DFT results

underdense amorphous InGaZnO₄ of density 5.24 g/cm³, In atom (bonded to 5 O; to 4 O without the defect; 3.32 Å from the defect) at interstitial H (charge -1; as H on metal; nearest metals Zn at 1.6 Å, In at 2.0 Å, Ga at 2.9 Å, Ga at 3.1 Å and In at 3.3 Å) | r²SCAN (remark: such values missed their lab check, which had only other elements; a learned potential made the glass; usually not the lowest form at this charge) | C_Q (e²qQ/h) of ¹¹⁵In: 381 MHz | quadrupolar asymmetry parameter η_Q: 0.60